DFT results

Te in P6₃mc, hexagonal by r²SCAN+rVV10 → electron DOS effective mass 0.16 m_0, effective conduction band density of states (300 K) 1.6e+18 per cm³, energy difference between the first and second conduction bands 0.33 eV, mh* 0.32 m_0, mdh* 0.42 m_0, Nv at 300 K 6.8e+18 per cm³; vs observed: Te (P3121): hole mass = 0.19 m_e
yttrium nickel arsenide YNi₄As₂ in P4₂/mnm, tetragonal by r²SCAN → L* 74, a* coordinate in CIELAB color space 3, CIE b* 5, C*ab 6
MgHgTe2 in I-42d by r²SCAN + SOC → r2SCAN band gap with spin-orbit coupling 1.05 eV
Fe₂GdGeP in I4mm, tetragonal by r²SCAN → Ge 4s orbital occupancy per atom 1.4, band center ε_4s − EF of occupied Ge states -9.43 eV, Ge 4p orbital occupancy per atom 3.1, band center ε_4p − EF of occupied Ge states -3.60 eV, P 3p orbital occupancy per atom 3.7, band center ε_3p − EF of occupied P states -4.82 eV